- In3Sr (P63/mmc, hexagonal), (0001) surface plane, film 7.5 angstroms in thickness: DFT-PBE (remark: doubtful) density of states within about 0.2 eV of the Fermi level 0.526 states/eV per atom